Computed values

Sr2MgRhO6 [#87], (1 0 0) surface plane, 5.5 Å thick film by hybrid DFT (HSE06) (remark: not the ground state; doubtful: it includes the strain energy of another functional's geometry) -> surface energy γ 1.10 J m⁻²
Hf2CSe [R3m], Sn substituting for Hf (site 1 of 2), 1 in 14 by SevenNet-0 (machine-learned potential) -> energy of substitution 3.82 eV
Sc4C2F3, P substituting for C in a sheet, 1 in 8 by r2SCAN+D3(BJ)-ATM -> average DOS within approximately ±0.4 eV of the Fermi level 0.299 states/eV per atom
PtPdSi2 [#26] by DFT-PBEsol -> cell volume per atom 14.7 A^3/atom
Zr2ZnGa3 [#166], Y_Zr defect, substituted fraction x = 1/8 by DFT-PBEsol -> energy of substitution 0.11 eV
Ba2CuGa7 [Cmm2], Sn substituting for Ga (site 1 of 5), 1 in 21 by DFT (r2SCAN) -> lattice parameter a 6.398 Å, b-axis length 6.394 Å, c-axis lattice parameter 10.83 Å, avg. dopant–NN distance (5 neighbors) 2.812 Å, per-atom volume change ΔV/V_0 1.552 %
Y2PtPd5 [#55], Pt_Y^0 defect, 32-atom supercell by DFT-PBEsol -> mean radial shift ⟨Δr⟩ of the defect's first neighbours (negative if inward) -0.068 Å, max. displacement of host atoms 0.085 Å
Ca6Zn5Ga [Cmmm] by hybrid DFT (HSE06) (remark: doubtful: it includes the strain energy of another functional's geometry) -> E_form -0.23 eV per atom
ScZr2Au6 [#12], (1 0 0) surface plane, 6.5 Å thick film by DFT (r2SCAN) -> surface energy γ 1.86 J m⁻²
Hf2MoO6 [#2], W_Mo defect, substituted fraction x = 1/4 by HISS (remark: doubtful: the cell's symmetry or starting geometry may have kept it from a lower structure) -> calculated largest energy gap near the Fermi level 1.363 eV, calculated gap between the highest occupied and lowest unoccupied levels 0.077 eV
HfPd2Cu, (100) slab, ~8 Å thick ({110} of the parent tetragonal lattice), outermost Cu replaced by Ni by vdW-DF3-opt2 -> average DOS within approximately ±0.2 eV of the Fermi level 0.768 states/eV per atom
LiAg2ScBi2 [#12] by DFT-PBEsol (remark: doubtful: the average over energy may be far from the value at the Fermi level itself, and can even change the other way) -> average DOS within approximately ±0.4 eV of the Fermi level 0.380 states/eV per atom
C54 titanium disilicide [#70] by rMS-RPBEl -> average DOS within approximately ±0.2 eV of the Fermi level 0.354 states/eV per atom
YRu2Zn2C [#123], Cl_C defect, substituted fraction x = 1/4 by AM05 (remark: doubtful: it includes the strain energy of another functional's geometry) -> energy of substitution 1.01 eV
PdIn, (001) slab, thickness of about 10 Å, with substitution of the outermost In by Cd by DFT-PBEsol -> average DOS within approximately ±0.2 eV of the Fermi level 0.369 states/eV per atom
Ba4N2HI [#166] by DFT (r2SCAN) -> lattice parameter a 4.116 Å, c-axis lattice parameter 45.65 Å